| compound | symmetry | theory | result |
|---|---|---|---|
| Rh5SnSi | P4/mmm | r²SCAN | number of 4d electrons per rhodium atom in filled states 8.3; DOS-weighted average of E − E_F over occupied Rh 4d states -2.57 eV; number of 5s electrons per tin atom in filled states 1.3; DOS-weighted average of E − E_F over occupied Sn 5s states -8.54 eV; number of 5p electrons per tin atom in filled states 2.5; DOS-weighted average of E − E_F over occupied Sn 5p states -4.29 eV |
| PdPtCuIn | Pmmm | r²SCAN | elastic stiffness constant C44 81.1 GPa; elastic stiffness constant C55 78.9 GPa; elastic stiffness constant C66 85.8 GPa |
| ordered Cu4Se0.5S2.5 | F-43m | r²SCAN | interband ε_2 at 3 eV 3.8; interband ε_2 at 5 eV 10 |
| ZnPtSbO6 | P-31c | r²SCAN | density of states at the Fermi level 0.34 per eV per atom |
| Cu2PtGa | P4/mmm | r²SCAN | interband ε_2 at 0.5 eV 32; interband ε_2 at 0.75 eV 43; interband ε_2 at 1 eV 32; interband ε_2 at 1.25 eV 20; interband ε_2 at 1.5 eV 15; interband ε_2 at 2 eV 13 |
| BaIr2BP | I4mm | r²SCAN | ρλ along the worst axis 34.7 ×10⁻¹⁶ Ω m² |
| Sr4Fe3O10 | I4/mmm | r2SCAN+U | ε′(633 nm) 3.2; imaginary part of the dielectric constant at a wavelength of 633 nm 3.4 |
| Mn2FeRh | I-4m2 | r²SCAN | interband ε_2 at 0.5 eV 6.7; interband ε_2 at 0.75 eV 41; interband ε_2 at 1 eV 33; interband ε_2 at 1.25 eV 45; interband ε_2 at 1.5 eV 41; interband ε_2 at 2 eV 25 |
| Li3Cr2PaSe6 | C2/m | r²SCAN | average partial charge on lithium by Bader partitioning 0.90 e; average partial charge on chromium by Bader partitioning 1.17 e; average partial charge on protactinium by Bader partitioning 2.12 e; average partial charge on selenium by Bader partitioning -1.19 e |
| CmSF | P4/nmm | r²SCAN | mean atomic volume 17.6 Å³/atom |
| SrCa5Se6 | C2/m | r2SCAN+rVV10 | theoretical band gap E_g 2.47 eV |
| LaCeO2Se | P3m1 | r²SCAN | magnetization 0.11 T |